Task: estimate the PBE+D3(BJ) result for a Pb-on-Ge substitution in Si4Ge3C [P-43m, no. 215] (1 in 12).
Answer: density of states within about 0.4 eV of the Fermi energy 0.136 states/eV per atom

Q: What does r²SCAN give for Co2RhIr [Pmm2, no. 25]?
A: The density of states within about 0.4 eV of the Fermi energy is 0.880 states/eV per atom, the spin polarisation of the electronic states near the Fermi level is -31.15 % and the maximum local spin moment is 2.159 μ_B.

Task: estimate the SCAN result for a neutral Ge vacancy in Heusler FeCo2Ge [Fm-3m] (32-atom cell) (remark: doubtful).
Answer: density of states within about 0.4 eV of the Fermi energy 0.241 states/eV per atom and spin polarisation of the electronic states near the Fermi level 49.63 %

Q: What does LAK give for a Hf-on-Zr substitution (site 3 of 3) in Zr5CN4 [R-3m, no. 166] (20% Hf)?
A: The density of states within about 0.4 eV of the Fermi energy is 0.280 states/eV per atom.

Task: estimate the rSCAN result for Li3Al2 [R-3m, no. 166].
Answer: density of states within about 0.4 eV of the Fermi energy 0.181 states/eV per atom

Q: What does optB88-vdW give for BaZn2P2 [I4/mmm]?
A: The density of states within about 0.4 eV of the Fermi energy is 0.083 states/eV per atom.

Q: What does GGA-PBEsol give for a Fe-on-W substitution (site 1 of 2) in Zr2W2C3 [R3m, no. 160] (1 in 8)?
A: The density of states within about 0.4 eV of the Fermi energy is 0.401 states/eV per atom, the spin polarisation of the electronic states near the Fermi level is -7.25 %, the net spin magnetisation per cell is 2.154 μ_B and the maximum local spin moment is 1.835 μ_B.

Task: estimate the LDA result for a Hf-on-Ti substitution in L21 TiNi2In (12.5% Hf).
Answer: density of states within about 0.4 eV of the Fermi energy 0.785 states/eV per atom

Task: estimate the GGA-PBEsol result for a neutral C vacancy (next to 1 Nb and 3 Si) in NbSiC2 [P63mc] (32-atom cell).
Answer: density of states within about 0.4 eV of the Fermi energy 0.440 states/eV per atom

Task: estimate the GGA-PBEsol result for Ru2CoNiAl4 [R-3m, no. 166].
Answer: density of states within about 0.4 eV of the Fermi energy 0.241 states/eV per atom

Q: What does GGA-PBEsol give for a neutral P vacancy in CaCuP [P63/mmc, no. 194] (24-atom cell)?
A: The density of states within about 0.4 eV of the Fermi energy is 0.334 states/eV per atom.

Task: estimate the LDA result for a Hf-on-Y substitution in C14 YOs2 (25% Hf).
Answer: density of states within about 0.4 eV of the Fermi energy 0.935 states/eV per atom